{"formula": "Rb5Zr4F21", "sg": "#4", "case": "(10-1) surface plane", "xc": "r2SCAN+rVV10", "remark": "perhaps lowered by a distortion", "E_surf [J/m2]": 0.35}
{"formula": "arsenic(V) fluoride", "sg": "#194", "case": "(11-22) surface plane", "xc": "r2SCAN+rVV10", "E_surf [J/m2]": 0.11}
{"formula": "CrB-type YCo", "case": "(010) surface plane", "xc": "r²SCAN", "E_surf [J/m2]": 0.79}
{"formula": "Cs4(CN)Br3", "sg": "R3m", "case": "(21-31) surface", "xc": "r²SCAN", "E_surf [J/m2]": 0.15}